DFT results

With r2SCAN molecular dynamics, we obtain for the recoil ejection of HfCl4 from the surface of surface of amorphous HfO₂, initially bare, where 7.5 O per nm² are each replaced by 2 Cl (collective kick of the HfCl₄ unit (shared ligands in) along the surface normal, outward, 2 Hf–Cl and 1 Cl–Hf bonds to the surface, Hf at −1.39 Å relative to the highest atom, 1.19 nm² cell, 0 K, one 5.693 eV trajectory) (remark: a learned potential made the glass) a net spin moment inside the atomic spheres of the HfCl₄ at 602.02 fs of 0.00 Bohr magnetons and a net spin moment inside the atomic spheres of the HfCl₄ at 671.02 fs of 0.00 Bohr magnetons.